- Li2BaGeSe2S2 (Fmm2): G0W0+BSE real part of the complex refractive index at 589 nm with excitonic effects 2.371
- InAl2N3 (Imm2), +2.4% biaxial strain in the (001) plane: HSE06+BSE real part of the complex refractive index at 589 nm with excitonic effects 2.405
- BaCaHf₂O₆ (barium calcium hafnium oxide) (Imm2, #44): G0W0+BSE real part of the complex refractive index at 589 nm with excitonic effects 2.148
- ZnSiN₂ (zinc silicon nitride) (I4̄2d, #122): HSE06+BSE real part of the complex refractive index at 589 nm with excitonic effects 2.318 [experiment: ZnSiN2 (Pna21): refractive index 2.205 (film, at 676.4 nm, along c, TE max guided mode, assumed to be n_z)]